Calculated properties

The neutral V_{Nb} defect (site 1 of 3) in Zr4TaNb3N8 (Amm2) (simulation box of 32 atoms) was studied in r2SCAN, where its density of states within about 0.4 eV of the Fermi level equals 0.369 states/eV per atom. Within LDA, the NbCr(110) surface (Pm-3m) (slab thickness = 6.5 Å) is found to have a work function of 4.4 eV. Bi substituting for S (site 1 of 3) in a sheet of ZrSnTeS3 (1 in 18) was studied in BEEF-vdW (remark: doubtful: it includes the strain energy of another functional's geometry), where its substitution energy equals 2.1 eV. Experimentally, undoped Y2S3 (monoclinic, P21/m) has a band gap of 2.58 eV. The As_{S} defect (5-fold site) in Y2S3 (Pnma) (8.33% As substitution) was studied in HSE06, where its calculated widest gap near the Fermi level equals 0.517 eV, its calculated gap between filled and empty levels equals 0.517 eV, its net spin moment of the cell equals 1 μB and its largest spin moment on one atom equals 0.481 μB. A neutral Ti-on-Pb antisite (site 2 of 3) in Pb3Zr2TiO9 (P3m1) (30-atom cell) was studied in r2SCAN, where its mean outward shift of the defect site's first shell of neighbours equals -0.088 Å and its largest shift of a host atom equals 0.111 Å. Within HSE06, Al2In4N4SbP (Cm) is found to have a density of states within about 0.4 eV of the Fermi level of 0.033 states/eV per atom, a highest zone-centre vibration of the computed cell of 687.9 cm⁻¹ and an energy of mixing from AlIn2N2P and AlIn2N2Sb in the Imm2 structure of 16.12 meV/atom. SnGe3 (Imm2) was studied in r2SCAN, where its formation energy equals 0.1 eV per atom. Within HSE06+D3, a sheet of ScPoBr (Pmmn) (1 layer) is found to have a cleavage energy of 0.2 J/m². Within r2SCAN, Ta2Nb4CN5 (C2/m) is found to have a formation energy of -1.2 eV per atom. Within Stillinger-Weber (force field), Cd2Zn8Se3S5Te2 (C2) is found to have a shear modulus (Hill average) of 31.45 GPa, a Young's modulus (Hill average) of 83.12 GPa, a highest zone-centre vibration of the computed cell of 432.4 cm⁻¹, an energy of mixing from CdZn4Se4Te and CdZn4S4Te in the Imm2 structure of 7.472 meV/atom, a Poisson's ratio (Hill average) of 0.322 and a longitudinal speed of sound in a polycrystal of 4.912 km/s. Within r2SCAN, the neutral V_{Co} defect in MgZrCo4 (F-43m) (24-atom supercell, referenced to the pure elements) is found to have a formation energy of 1.7 eV. Within mBEEF, K3RbAl4As4O2 (P1) (remark: doubtful) is found to have a hole mass (harmonic mean over directions) of 0.501 m_e. In experiments on FeTiO3 (R-3), the ordered moment is 4 μB (for Fe, approximate, neutron diffraction). ilmenite FeTiO3 (R-3) was studied in HSE06, where its largest spin moment on one atom equals 3.682 μB. The neutral Va_{V} defect in VBr2I (Cmcm) (simulation box of 32 atoms) was studied in rVV10, where its density of states within about 0.4 eV of the Fermi level equals 0.665 states/eV per atom, its spin polarisation near the Fermi level equals 93.25 %, its net spin moment of the cell equals 11 μB and its largest spin moment on one atom equals 1.869 μB. HfTiIr2Ni4Ge4 (I4mm) was studied in r2SCAN, where its density equals 11.32 g/cm³, its mean distance to the nearest neighbour equals 2.401 Å, its lattice constant a equals 5.186 Å, its lattice constant c equals 12.39 Å, its mean distance from Ti to its 9 nearest neighbours equals 2.707 Å and its mean distance from Hf to its 9 nearest neighbours equals 2.756 Å. Within HSE06, a (111) slab of YbIn3 (~8 Å thick) (remark: doubtful) is found to have a density of states within about 0.2 eV of the Fermi level of 0.476 states/eV per atom. Within LAK, PtNiSi2 (P2_1/m) is found to have a calculated band gap of 0.0 eV. Within PBEsol, Co3Ni2Si10 (I4/mmm) is found to have a density of states within about 0.4 eV of the Fermi level of 0.212 states/eV per atom, a shear modulus (Hill average) of 80.42 GPa, a Young's modulus (Hill average) of 210.9 GPa, an elastic constant C11 of 308.7 GPa, an elastic constant C12 of 99.76 GPa and an elastic constant C13 of 151.1 GPa. Within optB88-vdW, the Ti2Ir3Sn2(11-20) surface (R3m) (slab thickness = 4.4 Å) is found to have a work function of 4.4 eV. The neutral Te_{In} defect in KInTe2 (I4/mcm) (simulation box of 32 atoms) was studied in r2SCAN, where its net spin moment of the cell equals 1 μB and its largest spin moment on one atom equals 0.329 μB. Within PBEsol, Bi substituting for Te (site 3 of 3) in Hg5SSeTe3 (Cm) (1 in 9) is found to have a lattice constant a of 7.718 Å, a lattice constant b of 4.469 Å, a lattice constant c of 18.59 Å, a mean distance from the doped site to its 4 nearest neighbours of 2.794 Å and a change in volume per atom of 0.482 %. the Na2AgAuTe2(11-20) surface (P-6m2) (slab thickness = 9.3 Å) was studied in PBEsol, where its surface energy equals 0.4 J/m². Within HSE06, In2Ga2P3As (R3m) is found to have a calculated widest gap near the Fermi level of 0.940 eV and a calculated gap between filled and empty levels of 0.940 eV. Sn substituting for Sb in Al2AsSb (R-3m) (1 in 13) was studied in r2SCAN, where its lattice constant a equals 3.795 Å, its lattice constant c equals 19.97 Å, its mean distance from the doped site to its 6 nearest neighbours equals 2.933 Å and its change in volume per atom equals 0.162 %.